Simulation summary

When the reaction Si-O + H2O → Si-OH + H-O of one molecule with one Si-O bond in non-crystalline ZrSiO₄ (reaction at Si in 4-fold O coordination, cleaving a representative 1.67 Å bond to O that is linked to 1 Si and 2 Zr at 126° and 129° to the cleaved bond) is calculated with PBE0-D3(BJ) on r2SCAN+rVV10 geometries (remark: barely checked against measurements; a learned potential made the glass; other bonds change too; probably about 0.2 eV too low, to judge by coupled cluster on molecules; the search is unsure in glasses with a metal; includes the molecule's move from another atom, where it may react more easily; the attacked bond doesn't fully break), the activation barrier (from the molecule's lowest state beside the bond) is 2.47 eV. When the reaction OH* + PhPO3H2 → C6H6O3P* + H2O (with further changes of bonds; PhPO3H2 = phenylphosphonic acid) on amorphous HfO2 with 6.7 OH per nm² (1.19 nm² cell) is calculated with optB88-vdW//r2SCAN+rVV10 (remark: r2SCAN+rVV10 missed its lab check on barriers; one patch of a glass that a learned potential made), the activation barrier (from the adsorbed state) is 0.12 eV and the transition-state energy (relative to the separated reactants) is -1.95 eV. When the ligand transfer O* + Htfac → O-H* + tfac* (tfac = trifluoroacetylacetonate), which hands tfac to a top Si atom (originally bonded to 4 O) on a-SiO₂ with free OH at 1.4 per nm² (lateral cell area of 1.45 nm²) is calculated with rev-vdW-DF2//r2SCAN+rVV10 (remark: not checked against measurements; one patch of a glass that a learned potential made; the site is in a strained three-membered ring; the surface is metastable, as it has a lower form), the activation barrier (from the adsorbed state) is 0.75 eV, the transition-state energy (relative to the separated reactants) is 0.22 eV and the overall barrier (largest rise from any state to a later one) is 0.75 eV. When the etch step (*O)(*Si)(*SiCl)SiCl + HCl(g) → (*O)(*SiCl)SiCl2 + *SiH (HCl breaking the Si-Si back bond; O inserted in one of its back bonds) on Cl-terminated Si(100)-(2×1) (one Cl per dimer atom) (periodic slab with a lateral area of 1.18 nm²) is calculated with r2SCAN+rVV10 (remark: this method missed its lab check on barriers; a lower path may exist), the activation barrier (from the adsorbed state) is 1.92 eV, the transition-state energy (relative to the separated reactants) is 1.76 eV, the reverse barrier is 2.37 eV and the overall barrier (largest rise from any state to a later one) is 1.92 eV. When the etch step (*Ge)(*GeH)(*Si)Si(OH) + H2O(g) → (*Ge)(*GeH)Si(OH)2 + *SiH (H2O breaking the Si-Si back bond) on Si₀.₅Ge₀.₅(100) with Si–OH and Ge–H on every dimer, alternating between the two sides of the row (reacting Si initially bonded to O (1.66 Å), Si (2.36 Å), Ge (2.40 Å) and Ge (2.47 Å), breaking the 2.36 Å bond, cell area 1.22 nm²) is calculated with rev-vdW-DF2//r2SCAN+rVV10 (remark: r2SCAN+rVV10 missed its lab check on barriers; one random arrangement of the alloy), the activation barrier (from the adsorbed state) is 1.64 eV, the transition-state energy (relative to the separated reactants) is 0.99 eV and the reverse barrier is 1.53 eV. We ran RPBE//r2SCAN+rVV10 on the reaction MoCl5 → MoCl4* + Cl* on pristine W(110) (lateral cell area: 1.13 nm²) (remark: r2SCAN+rVV10 missed its lab check on barriers; a lower, reacted state exists) and found that its activation barrier (from the adsorbed state) is 0.07 eV. We ran HSE06-D3(BJ)//r2SCAN+rVV10 on the reaction SiMe2(C2H4CF3)(NMe2) → SiMe2(C2H4CF3)* + NMe2* (SiMe2(C2H4CF3)(NMe2) = (dimethylamino)dimethyl(3,3,3-trifluoropropyl)silane) on a-Al₂O₃ slab with 7.2 surface OH per nm² (lateral cell area: 1.11 nm²) (remark: r2SCAN+rVV10 missed its lab check on barriers; crowded by its periodic images; one patch of a glass that a learned potential made; other bonds change too; the slab has a lower form) and found that its activation barrier (from the adsorbed state) is 1.46 eV and its transition-state energy (relative to the separated reactants) is 0.12 eV. When the reaction Si-OH + NH3 → Si-NH2 + H2O of one molecule with one Si-OH bond in amorphous SiO₂ (OH/Si = 1/6, modeled as Si₃₆O₇₅H₆) (bond with the minimum transition-state energy among those sampled) is calculated with r2SCAN on r2SCAN+rVV10 geometries (remark: barely checked against measurements; the glass is a bond-switching model; probably about 0.2 eV too low, to judge by coupled cluster on molecules), the activation barrier (from the molecule's lowest state beside the bond) is 1.18 eV. When the reaction Si-N + HF → Si-F + H-N of one molecule with one Si-N bond in hydrogenated amorphous silicon carbonitride (SiCN:H) with 39% H (modelled as Si36N22C28H54) (at the bond with the lowest transition state found) is calculated with PBE0-D3(BJ) on r2SCAN+rVV10 geometries (remark: barely checked against measurements; the glass is a bond-switching model; probably about 0.2 eV too low, to judge by coupled cluster on molecules; the molecule may have easier ways to react), the activation barrier (from the molecule's lowest state beside the bond) is 0.45 eV. When the ligand transfer F* + HCl → Cl* + HF, which hands Cl to a top Hf atom (originally bonded to 6 F) on non-crystalline HfF₄ (lateral cell area of 1.39 nm²) is calculated with ωB97M-V//r2SCAN+rVV10 (remark: r2SCAN+rVV10 missed its lab check on barriers; one site of one small amorphous model), the activation barrier (from the adsorbed state) is 0.41 eV, the transition-state energy (relative to the separated reactants) is -0.09 eV, the reverse barrier (from the adsorbed products) is 0.31 eV and the overall barrier (largest rise from any state to a later one, desorption included) is 0.68 eV. We ran ωB97M-V//r2SCAN+rVV10 on the reaction BH2* → BH* + H* (decomposition of an adsorbed fragment; the group's H moves to a surface C atom that is two bonds from its site) at two neighbouring atoms of a step's edge (C-BH2 and bare C) on otherwise H-terminated 4H-SiC(0001) with bilayer steps (2.62 nm² slab cell) (remark: r2SCAN+rVV10 missed its lab check on barriers) and found that its activation barrier is 1.17 eV. We ran HSE06-D3(BJ)//r2SCAN+rVV10 on the reaction B2H6(g) → BH3* + BH3(g) (dissociative adsorption) at the two atoms of one dimer (bare Ge and bare Ge) on strained Si₀.₇₅Ge₀.₂₅(001)-(2×1):H, lattice-matched in plane to Si (−1.0%), with the reaction site excluded from the H coverage (2.36 nm² slab cell) (remark: r2SCAN+rVV10 missed its lab check on barriers; one random arrangement of the alloy; the products lie above the transition state; the saddle covers only part of the step) and found that its activation barrier (from the adsorbed state) is 0.44 eV, its transition-state energy (relative to the separated reactants) is 0.07 eV and its overall barrier (largest rise from any state to a later one, desorption included) is 0.92 eV. When the reaction C2H5O* + H2O → EtOH + OH* at a full inhibitor layer of ethanol (bound by EtOH → C2H5O* + ½ H2; 4.7 per nm²) on pristine Cu(111) (lateral cell area: 1.48 nm²) is calculated with optB88-vdW//r2SCAN+rVV10 (remark: r2SCAN+rVV10 missed its lab check on layers' densities and losses; includes a rearrangement of the surface), the activation barrier (from the adsorbed state) is 0.31 eV. When the reaction N-BCl2* + NH3 → N-BCl(NH2)* + HCl (co-reactant's ligand exchange; following N-H* + BCl3 → N-BCl2* + HCl; the grafted B is bonded to one NH of the surface) on β-Si₃N₄(0001) terminated with 6.0 NH₂ and 6.0 NH groups per nm² (1.50 nm² slab cell) is calculated with HSE06-D3(BJ)//r2SCAN+rVV10 (remark: r2SCAN+rVV10 missed its lab check on barriers), the activation barrier (from the adsorbed state) is 0.39 eV, the transition-state energy (relative to the separated reactants) is -0.51 eV, the reverse barrier (from the adsorbed products) is 0.73 eV and the overall barrier (largest rise from any state to a later one, desorption included) is 1.22 eV. When the reaction [C2H6N]* + Ru(PhEt)(Et-chd) → [C2H6N]Ru(PhEt)* + Et-chd (Ru(PhEt)(Et-chd) = (1-ethyl-1,4-cyclohexadiene)(ethylbenzene)ruthenium) at a full inhibitor layer of bis(dimethylamino)dimethylsilane (bound by SiMe2(NMe2)2 → SiC4H12N* + C2H6N*; 1.1 per nm²) on clean TiN(100) (lateral cell area: 1.78 nm²) is calculated with r2SCAN+rVV10 (remark: not checked against measurements; from a constrained structure, not a true saddle; its electronic state is in doubt), the activation barrier (from the adsorbed state) is 3.04 eV. We ran r2SCAN+rVV10 on the reaction HexSH → C6H13* + S* + H* (in which further bonds part too; HexSH = hexanethiol) on bare Mo(110) (1.12 nm² cell) (remark: this method missed its lab check on barriers; crowded by its periodic images) and found that its activation barrier (from the adsorbed state) is 0.74 eV and its transition-state energy (relative to the separated reactants) is -1.52 eV. When the reaction PH2* → PH* + H* (decomposition of an adsorbed fragment; the group's H moves to a surface Ge atom that is two bonds from its site, and its P atom bonds to a surface Ge atom that is two bonds from its site) at the two atoms of one dimer (Ge-PH2 and Ge-H) on otherwise clean Ge(001)-2×1 (2.56 nm² cell) is calculated with RPBE//r2SCAN+rVV10 (remark: r2SCAN+rVV10 missed its lab check on barriers; a bare dimer is flat rather than buckled in some state; a spin crossing wasn't calculated), the activation barrier is 1.40 eV and the reverse barrier is 0.62 eV. When the etch step *AlCl + *Cl → AlCl2(g) (the Al is an adatom, and takes Cl from the terrace) on RuAl(110) with 1.0 Cl per square nanometre adsorbed on its terrace (lateral cell area of 1.00 nm²) is calculated with rev-vdW-DF2//r2SCAN+rVV10 (remark: not checked against measurements; a higher saddle may lie on the way; its electronic state is in doubt; r2SCAN+rVV10's magnetism here may be an artefact), the activation barrier is 0.48 eV and the reverse barrier (from the adsorbed products) is 0.20 eV. When the reaction hexyne → C6H10* (in which its C bonds to the surface's O; hexyne = 3-hexyne) on hydroxylated m-ZrO₂(-111) slab carrying 4.5 bridging OH per nm² (lateral cell area: 1.33 nm²) is calculated with HSE06-D3(BJ)//r2SCAN+rVV10 (remark: r2SCAN+rVV10 missed its lab check on barriers), the activation barrier (from the adsorbed state) is 1.31 eV and the transition-state energy (relative to the separated reactants) is 0.36 eV. When the reaction NiCp2 → C10H9Ni* + H* (by C-H scission; NiCp2 = bis(cyclopentadienyl)nickel) on pristine Ru(0001) (lateral cell area: 1.01 nm²) is calculated with RPBE//r2SCAN+rVV10 (remark: r2SCAN+rVV10 missed its lab check on barriers; crowded by its periodic images; the adsorbed molecule has a nearly broken bond), the activation barrier (from the adsorbed state) is 0.39 eV. When the reaction Mg(C5H5)2(g) + H* → MgC5H5* + C5H6(g) (exchange with a surface group; the molecule's C atom bonds to the surface group's H atom, and the rest of the molecule stays on the surface) at a surface N atom on H-covered GaN(000-1) surface (H coverage of 3/4 monolayer, surface supercell of 1.05 nm²) is calculated with RPBE//r2SCAN+rVV10 (remark: not checked against measurements; a lower path may exist), the activation barrier (from an intermediate) is 1.30 eV, the transition-state energy (relative to the separated reactants) is 1.80 eV and the reverse barrier (from an intermediate) is 0.15 eV.